Crystal & Space group & Case & Functional & Remark & Surface energy [J m-2] \\
\hline
triclinic LiCa7O16 & P1 & (01-1) facet & r2SCAN & may be polar & 0.62 \\
rhombohedral InAu5 & R32 & (11-20) facet & r2SCAN & - & 0.76 \\
A15 AlNb3 & Pm-3n & (221) facet & r2SCAN & - & 2.22 \\
Sr3PbZr4(AsO4)8 & C2 & (110) surface & PBEsol & perhaps lowered by a distortion & 0.67 \\
tetragonal Al2CuV & P4/mmm & (111) facet & r²SCAN+rVV10 & - & 1.95 \\
monoclinic Mo2Nb6Hf & C2/m & (100) facet & r2SCAN & - & 2.48 \\
SbTeSe3 & P21/m & (011) surface & r²SCAN+rVV10 & perhaps lowered by a distortion & 0.18 \\
cubic Tc2MoTi & Fm-3m & (331) facet & r²SCAN+rVV10 & - & 3.57 \\
trigonal InBiTeO6 & P-31c & (10-12) facet & r2SCAN & - & 0.81 \\
orthorhombic Mg2TeO5 & Cmcm & (010) facet & r²SCAN+rVV10 & - & 1.04 \\
orthorhombic LiSbO3 & Pnna & (012) facet & r2SCAN & - & 1.29 \\
orthorhombic Sc3PN & Cmcm & (130) facet & r²SCAN+rVV10 & - & 1.37 \\